crystal & symmetry & theory & result \\
\hline
cubic YHfFe$_{4}$ intermetallic & F$\bar{4}$3m & r2SCAN meta-GGA & calculated band gap 0.00 eV \\
rhombohedral Na$_{2}$Li$_{5}$Sn$_{4}$ intermetallic & R$\bar{3}$m & r2SCAN meta-GGA & shear modulus 11.6 GPa; Young's modulus 30.0 GPa; Poisson ratio 0.30; density 3.61 g/cm³; hydrostatic bulk modulus 24.9 GPa; universal anisotropy index 2.4 \\
TiCu6Zn6 & Immm & r2SCAN meta-GGA & states at the Fermi level per eV per atom of its element (Ti 3d) 1.71; states at the Fermi level per eV per atom of its element (Cu 3d) 0.090; states at the Fermi level per eV per atom of its element (Zn 3d) 0.009 \\
GdRu4Sn6 & I-42m & r2SCAN meta-GGA & sizes of spin moments (with spin-orbit coupling, Gd) 7.08 μB \\